gaseous ReI (name: rhenium monoiodide) was studied in binary-encounter-Bethe (BEB) theory on G0W0 levels//ωB97X-D3(BJ) (remark: not checked against measurements; a ground state's spin is unsure), where its electron-impact ionization rate coefficient (Maxwellian electrons, kT = 2 eV) equals 1e-15 m³/s, its electron-impact ionization rate coefficient (Maxwellian electrons, kT = 3 eV) equals 6.1e-15 m³/s, its electron-impact ionization rate coefficient (Maxwellian electrons, kT = 5 eV) equals 3e-14 m³/s and its electron-impact ionization rate coefficient (Maxwellian electrons, kT = 10 eV) equals 1.2e-13 m³/s.

Within binary-encounter-Bethe (BEB) theory on Hartree-Fock orbitals with an ωB97M-V threshold, gaseous Mn(MeCp)(CO)2 (name: dicarbonyl(methylcyclopentadienyl)manganese) (remark: not checked against measurements; a ground state's spin is unsure) is found to have an electron-impact ionization rate coefficient (Maxwellian electrons, kT = 2 eV) of 9.9e-16 m³/s and an electron-impact ionization rate coefficient (Maxwellian electrons, kT = 3 eV) of 5.4e-15 m³/s.